LAK on r2SCAN geometries gives an H atom (neighbours Zn at 1.67 Å (which has 3 O), Zn at 1.83 Å (3 O); nearest O at 2.87 and 3.06 Å) at an O vacancy holding one H (charge +1; as H on metal; the missing O was bonded to 4 Zn; nearest metals Zn at 1.9 Å, Zn at 1.9 Å, Zn at 2.4 Å, Zn at 3.1 Å and Zn at 3.2 Å) in amorphous In-Zn-O with In:Zn = 1:2 (remark: such values missed their lab check, which had only other elements; a learned potential made the glass) a C_Q(²H) of 0.057 MHz and an EFG asymmetry parameter η of 0.34.
LAK on r2SCAN geometries gives an H atom (of a hydroxyl; nearest O at 1.001 and 1.67 Å; its O has Zn at 1.90 Å (which has 4 O), Zn at 2.03 Å (4 O), Zn at 2.19 Å (4 O)) at interstitial H (charge -1; as a hydroxyl; nearest metals Zn at 2.4 Å, Zn at 2.5 Å, Zn at 2.6 Å, Zn at 2.7 Å and In at 2.8 Å) in a-InGaZnO (In:Ga:Zn = 1:1:2) (remark: such values missed their lab check, which had only other elements; a learned potential made the glass; it may ionize in a larger cell; metals trap two of the electrons, and in HSE06 such forms are almost never as stable as charge +1) a C_Q(²H) of 0.188 MHz and an EFG asymmetry parameter η of 0.09.
LAK on r2SCAN geometries predicts that an H atom (neighbours Ga at 1.52 Å (which has 3 O); nearest O at 2.31 and 2.80 Å) at an O vacancy holding two H (charge 0; as two H on metals; the missing O was bonded to 3 Ga; nearest metals Ga at 1.9 Å, Ga at 2.1 Å, Ga at 2.6 Å, Ga at 3.0 Å and Ga at 3.4 Å) in amorphous Ga-Zn-O with Ga:Zn = 5:1 (remark: such values missed their lab check, which had only other elements; a learned potential made the glass) has a C_Q(²H) of 0.091 MHz and an EFG asymmetry parameter η of 0.07.